Crystal, Case, Functional, Remark, Net spin moment of the cell [μB], Largest spin moment on one atom [μB]
cubic TeZn, "point defect Zn_Te^{×}, 32-atom cell", LDA, doubtful, 0.485, 0.051